DFT results

[MS2] Cd3ZnSe4 (space group P-43m, no. 215) (remark: doubtful: it includes the strain energy of another functional's geometry): energy of mixing from ZnSe and CdSe in the F-43m structure = 8.958 meV/atom